When gaseous Rh(NH3) (name: amminerhodium) is calculated with ωB97M-V//ωB97X-D3(BJ), the contribution of rhodium 5s atomic orbitals to the molecular orbital holding the excess electron in the dissociated anion is 97 % and the square root of the mean-square radius of the fragmented anion's excess-electron orbital is 2.5 angstrom. When the cleavage of the Zr–O bond by aqueous OH⁻ in the Zr(OH)3-OZr(OH)3 cluster model of ZrO2 (1 additional explicit water molecule(s), etchant 1 mol/L, hydrolysis pathway) is calculated with ωB97M-V/C-PCM//B3LYP-D4 (remark: this method missed its lab check; the metal has fewer neighbors than in many solids, so may react far more easily than its film; the metal may hold too few waters; with so few waters the barrier may be far off; ωB97M-V's barriers on metals are below measured ones; forms with a further bridge, which can be much lower, were left out), the activation free energy at 25 °C (largest rise from the reactants or any earlier minimum) is 72.4 kJ mol⁻¹ and the common logarithm of the transition-state theory (TST) rate per bond per second in 1 molar etchant at 25 °C is 0.1. When a nearest-neighbor Zr(Al)–N(i) pair in w-AlN (charge +1, spin 1/2, about C1 symmetry, nucleus: Al with 4 N at 1.85 to 1.87 Å, 2.7 Å from the atom with the most spin) is calculated with r²SCAN on HSE06 geometries (remark: the isotropic part lacks core polarization), the isotropic component of the aluminum-27 hyperfine interaction is 62.9 MHz and the ²⁷Al anisotropic hyperfine constant b (A∥ = a + 2b) is 7.34 MHz. When the reaction Co(acac)3* → Co(CH3C(O)CHC(CH2)O)(acac)2* + H* on Co/Si-terminated CoSi(100) precovered with 2.6 CH3 per nm² (1.56 nm² cell, acac: acetylacetonate) is calculated with harmonic transition-state theory on optB88-vdW//rev-vdW-DF2 (remark: the same calculation in rev-vdW-DF2 missed its lab check on clean surfaces' barriers; may be too fast, as any rise to the separated fragments isn't counted), the log10(k_f/s⁻¹) at 200 °C is 4.8, the log10(k_f/s⁻¹) at 300 °C is 6.0 and the log10(k_f/s⁻¹) at 400 °C is 6.9. We ran RPBE on r²SCAN geometries on the recoil ejection of Al from the surface of initially bare Al(100), then modified (added F: 12.6 per nm²) (kick along the outward normal to the Al atom, which has 6 Al-F and 2 Al-Al bonds to the surface and lies 1.16 Å below the highest atom, 1.27 nm² cell at 0 K) (remark: the same calculation in r2SCAN missed its lab check on differences between elements' cohesive energies) and found that its rigid dissociation energy for loss of neutral Al (no atoms relaxed) is 10.62 eV. When Co(PF3)2* dissociation into Co(PF3)* and PF3* on the Co/Si-terminated CoSi2(110) surface is calculated with harmonic transition-state theory on rev-vdW-DF2 (remark: this method missed its lab check on barriers), the log10(k_f/s⁻¹) at 200 °C is 9.0, the log10(k_f/s⁻¹) at 300 °C is 9.7, the log10(k_f/s⁻¹) at 400 °C is 10.2 and the log10 k_b (s⁻¹ per site, unit coverages) at 300 °C is -4.9. When the reaction Zr(CH3)3* + F* + CH4(g) → Zr(CH3)4* + HF(g) at a top Zr atom (originally bonded to 6 F; already out on the surface, 6.4 Å from its lattice site) on fluorinated monoclinic ZrO2(-111) surface at a F coverage of 18.0 nm⁻² (reconstructed surface, 1.33 nm² cell) is calculated with ωB97M-V//r²SCAN+rVV10 (remark: not checked against measurements; the surface has many rebuilt forms, and lower ones may exist; the surface is metastable, as it has a lower form), the ΔE_rxn for the ligand-uptake step is 3.21 eV. When a Zn atom (bonded to 4 O; 3.52 Å from the defect) at an O vacancy (charge +2; the missing O was bonded to 1 In and 2 Zn; nearest metals Zn at 2.1 Å, Zn at 2.1 Å, In at 2.5 Å, In at 3.4 Å and Zn at 3.5 Å) in amorphous In-Zn oxide (In:Zn = 1:1) is calculated with HSE06 on r²SCAN geometries (remark: such values missed their lab check; a learned potential made the glass), the C_Q(⁶⁷Zn) is 12.2 MHz. We ran r²SCAN + T-matrix and Boltzmann transport on the point defect As(i) in wurtzite GaN (+3 charge state, 1 × 10²⁰ defects per cm³, at 300 K within the relaxation time approximation, excluding scattering by free carriers) (remark: this method missed its lab check on dopants that give free carriers; the defect's scattering is probably a little low) and found that its upper cutoff frequency for 50% of the cumulative phonon thermal conductivity is 2.0 THz and its cutoff phonon mean free path for 50% accumulation of κ_lat is 450 nm. When a Si dangling bond (backed by three N) with added S near the interface of SiO2 on Si3N4 (6.8 Å into the amorphous Si3N4 from interface 1) is calculated with HSE06 (remark: one site in one model; the site was built around H, so may be tight; a lower structure may be missing; the passivant also bonds to other atoms; not checked against measurements), the energy required to remove the S atom to a free neutral atom at fixed defect charge +1 is 2.12 eV, the energy required to remove the S atom to a free neutral atom at fixed defect charge -1 is 4.52 eV, the E_b(S) at E_F = midgap of a-Si3N4 (vs. free S atom, E_b > 0 means bound) is 2.12 eV and the sulfur binding energy (positive when bound, relative to the free atom) for E_F at the bottom of the conduction band of amorphous Si3N4 is 7.26 eV. We ran r²SCAN+rVV10//rev-vdW-DF2 on the decomposition of SiHI2* to SiI2* + H* over silicon-terminated Mo3Si(110) with preadsorbed nitrogen (14.8 atoms/nm²) (surface cell area 1.35 nm²) (remark: the same calculation in rev-vdW-DF2 missed its lab check on clean surfaces' barriers; the surface itself rearranges; the layer rearranges into a lower form than its reference; the layer has a lower arrangement that the search missed; counts from the reactant's rearranged layer; the top may be too high, as its layer is in a higher form than the reactant's; may include a further rebuilding of the surface; the products may have a lower form, or attract; the top lies below the separated reactants or products) and found that its reverse activation barrier from the separately adsorbed products is -0.04 eV. We ran r²SCAN+rVV10 on r²SCAN geometries on cleavage through a sheet of Cu on Ti sites in the (100) plane of TiN in Fm-3m (2.79 Cu per nm² or 1 per 4 primitive cells of the plane, neutral cell, cut between atomic planes 2.12 Å apart, with Ti and N outermost on both sides) (remark: not checked against measurements) and found that its change in relaxed work of separation per Cu atom (bulk-to-surface segregation energy, negative if embrittling) is -0.52 eV, its relative change in relaxed W_sep vs. the pure crystal is -6.5 % and its Griffith work of fracture after relaxation (both fracture surfaces together) is 3.35 J m⁻². When a nearest-neighbor Y(Al)–v(O) pair in α-Al2O3 (overall spin moment 0 μB when the defect charge is +2, 1 μB when it is +1, metastable arrangement when it is +1) is calculated with r²SCAN + one-dimensional multiphonon theory with HSE06 coupling (remark: other routes probably dominate; such values missed their lab check badly, and real capture can be far faster), the electron-capture cross section of the +2 charge state at 300 K, direct multiphonon process is 5.9e-23 cm². When oxygen vacancy in amorphous In–Si–O (In:Si = 14:1) (average over sites) is calculated with DD-PBE0 (remark: a learned potential made the glass; leaves out levels buried in the valence band, so may be too shallow; some of its traps are shallow in r2SCAN, and may ionise in a larger cell), the filled Kohn-Sham defect level relative to the conduction band minimum, charge 0 is -1.46 eV. We ran r2SCAN on a Ga atom (bonded to 4 O; 3.76 Å from the defect) at interstitial H (charge +1; as a hydroxyl; nearest metals Ga at 2.5 Å, Ga at 2.5 Å, Ga at 2.8 Å, Zn at 3.1 Å and Zn at 3.3 Å) in amorphous Ga-Zn-O with Ga:Zn = 5:1 (remark: such values missed their lab check; a learned potential made the glass) and found that its ⁷¹Ga quadrupolar coupling constant C_Q is 9.6 MHz and its EFG asymmetry parameter η is 0.88. We ran HSE06 on r²SCAN geometries on an In atom (bonded to 6 O; to 7 O without the defect; 2.59 Å from the defect) at an O vacancy (charge +2; the missing O was bonded to 2 In and 2 Ga; nearest metals Ga at 2.0 Å, Ga at 2.1 Å, In at 2.6 Å, In at 2.7 Å and In at 3.6 Å) in amorphous In-Ga-O with In:Ga = 3:1 (remark: such values missed their lab check, which had only other elements; a learned potential made the glass) and found that its ¹¹⁵In quadrupolar coupling constant C_Q is 216 MHz.